LaNiGa2 (space group #65), (131) surface plane by PET-MAD -> MLIP molecular adsorption energy of NH3 (MLIP-relaxed structures) -0.92 eV